Computed values

With r2SCAN, we obtain for W on Ga's site with added H near the interface of amorphous SiO2 on β-Ga2O3(-201) (depth 2.6 Å in β-Ga2O3 (from interface 1)) (remark: one site in one model; includes a wider rearrangement of the stack; its depth differs with its charge; not checked against measurements) an ε(+2/+1) above the β-Ga2O3 valence band maximum of 2.04 eV.